* amorphous In-Ga mixed oxide with a molar In-to-Ga ratio of 1:5, Ga atom (bonded to 4 O; 2.24 Å from the defect) at an O vacancy (charge +2; the missing O was bonded to 3 Ga; nearest metals Ga at 1.4 Å, Ga at 2.2 Å, Ga at 2.4 Å, Ga at 3.4 Å and Ga at 3.5 Å): LAK on r²SCAN geometries (remark: such values missed their lab check; a learned potential made the glass; the structure isn't a minimum in HSE06; includes a lasting rearrangement of the glass) NQCC C_Q for Ga-71 21.6 MHz
* amorphous Ga-Zn mixed oxide with a molar Ga-to-Zn ratio of 1:1, Ga atom (bonded to 5 O; 2.57 Å from the defect) at interstitial H (charge +1; as a hydroxyl; nearest metals Zn at 2.3 Å, Ga at 2.6 Å, Ga at 2.6 Å, Zn at 2.6 Å and Zn at 2.7 Å): r²SCAN (remark: such values missed their lab check; a learned potential made the glass) NQCC C_Q for Ga-71 14.3 MHz, EFG asymmetry parameter η 0.84